Simulation summary

## MnCoCl3I (No. 1)
PET-OMat-S (machine-learned potential) results
remark: not the ground state
cell volume per atom: 33.9 A^3/atom

## Mg5Zn (No. 51)
MACE-MPA-0 (machine-learned potential) results
cell volume per atom: 21.4 A^3/atom